DFT results

Al4InNi5 (space group P4/mmm) | anisotropic Eliashberg theory in r2SCAN | r2SCAN superconducting critical temperature from the anisotropic Eliashberg equations with any spin–orbit coupling (SOC) correction applied 0.0 K
Sc6SiSe5 (space group C2/m) | anisotropic Eliashberg theory in r2SCAN | r2SCAN superconducting critical temperature from the anisotropic Eliashberg equations with any spin–orbit coupling (SOC) correction applied 0.0 K